cubic AlTi3N (No. 221) | r²SCAN | K0 174 GPa
hexagonal TaNi2Si(11-20) slab (No. 194), ISPIN = 1 | PBEsol | work function φ 5.18 eV
tetragonal In8As7PS32 (No. 81) | HSE06 | theoretical band gap Eg 2.96 eV
triclinic V3NiMg4P16O48 (No. 2) | r²SCAN+U | enthalpy of formation -2.54 eV per atom